{"compound": "amorphous In-Ga-O with In:Ga = 1:5", "system": "Ga atom (bonded to 4 O; 3.86 Å from the defect) at an O vacancy with one H 2.9 Å away (charge -1; as H on metal; the missing O was bonded to 4 Ga; the metals nearest to the vacant site are Ga at 1.4 Å, Ga at 1.5 Å, Ga at 2.4 Å, Ga at 3.5 Å and Ga at 3.8 Å)", "method": "r²SCAN", "remark": "such values missed their lab check; a learned potential made the glass; metals trap two of the electrons, and in HSE06 such forms are almost never as stable as charge +1", "quadrupole coupling C_Q of ⁷¹Ga [MHz]": 13.5, "field-gradient asymmetry η": 0.41}
{"compound": "amorphous Ga-Zn oxide (Ga:Zn = 5:1)", "system": "Ga atom (neighbours O at 1.83, 1.83, 1.87 and 1.90 Å; nearest metal Ga at 2.89 Å; 3.46 Å from the defect) at interstitial H (charge +1; as a hydroxyl; nearest metals Ga at 2.3 Å, Ga at 2.4 Å, Ga at 2.6 Å, Zn at 2.6 Å and Ga at 3.1 Å)", "method": "r²SCAN", "remark": "such values missed their lab check; a learned potential made the glass", "quadrupole coupling C_Q of ⁷¹Ga [MHz]": 24.0, "field-gradient asymmetry η": 0.52}